α-quartz SiO2(10-10) with 7.6 vicinal silanols per nm², etch step (*O)3Si(OH) + HF(g) → (*O)3SiF + H2O(g) (HF replacing OH, with a neighbouring group of the surface as the proton's relay), 1.31 nm² supercell by r2SCAN+rVV10 -> new Si-F bond length in the product 1.59 angstrom, new O-H bond length in the product 0.96 angstrom
Si(111), with one F on each top Si atom, etch step (*Si)3Si• + CF4(g) → (*Si)3SiF + CF3(g) (the dangling bond taking F from CF4), 1.15 nm² cell by r2SCAN+rVV10 -> new Si–F bond length in the product 1.60 angstrom
a-Si₃N₄ with 4.3 NH₂/nm² and 4.3 NH/nm², etch step (*N)3Si(NH2) + HF(g) + H2O(g) → (*N)2SiF(NH2) + *NH + H2O(g) (HF breaking the Si-N back bond, with H2O as the proton's relay), initial d(Si-N) = 1.72, 1.75, 1.77, 1.77 Å at the reacting Si, 1.77 Å bond broken, cell area 1.16 nm² by r2SCAN+rVV10 (remark: its edge-sharing tetrahedra may be unusually reactive; one patch of a glass that a learned potential made; one site of one small amorphous model; the surface is metastable, as it has a lower form) -> new Si-F bond length in the product 1.60 angstrom, new N-H bond length in the product 1.02 angstrom